First-principles data

Within r²SCAN+rVV10, the etch step (*NH)(*O)2SiF + HCl(g) → (*O)2SiClF···*NH2 (HCl adding across the Si-N back bond; NH in place of one of the site's O neighbours) on hydroxylated α-cristobalite SiO2(101) surface with a single-silanol density of 4.9 OH/nm² (periodic surface cell, 1.63 nm² in area) is found to have a transition-state Bader charge of the reacting Si atom of 3.31 e, a transition-state Bader charge of the reacting N atom of -1.74 e, a transition-state Bader charge of the reacting Cl atom of -0.76 e and a transition-state Bader charge of the reacting H atom of 0.49 e.